First-principles data

At the r²SCAN+rVV10 level, orthorhombic LaSeCl (space group Pnma) shows a principal component of the electric field gradient at the chlorine site of 4.18 ×10²¹ V/m², an asymmetry parameter of the electric field gradient at Cl of 0.19, an unsigned quadrupole coupling constant (QCC) of Cl of 8.27 MHz and a highest ν_NQR(Cl) of 4.16 MHz.